Calculated properties

anti-ThCr2Si2-type BiLa₂O₂ / HSE12s / calculated band gap: 0.0 eV
Mo₂Ti₃ (R3̄m), +1% (0001) biaxial strain / HISS / lowest optical phonon at the zone centre (negative if imaginary): 123.7 cm⁻¹